Computed values

| compound | system | theory | remark | lower bound on log₁₀(r_TiN(100)/r_Si3N4) at 150 °C | lower bound on log₁₀(r_TiN(100)/r_Si3N4) at 250 °C | lower bound on log₁₀(r_TiN(100)/r_Si3N4) at 350 °C | upper limit of the base-10 logarithm of the uptake rate on TiN(100) relative to Si3N4 at 150 °C | upper limit of the base-10 logarithm of the uptake rate on TiN(100) relative to Si3N4 at 250 °C | upper limit of the base-10 logarithm of the uptake rate on TiN(100) relative to Si3N4 at 350 °C |
|---|---|---|---|---|---|---|---|---|---|
| TiN(100) (bare) vs. a-Si3N4 (NH2: 4.3 nm⁻², NH: 4.3 nm⁻²) | initial uptake of tricarbonyl(trimethylenemethane)ruthenium after the inhibitor butanal (100 Pa; a full layer wherever it stays), precursor gas at 10 Pa | transition-state theory on r2SCAN+rVV10 (no better than guessing on published processes) | this method missed its lab check on sticking probabilities; first steps on ideal surfaces, not a film's selectivity; one patch of a glass that a learned potential made; the limits are for a further step that takes 1 s or no time; the slab has a lower form; this approach missed its lab check on selectivity; uptake on TiN(100) is rough | -21.6 | -19.1 | -18.0 | -17.6 | -12.8 | -11.1 |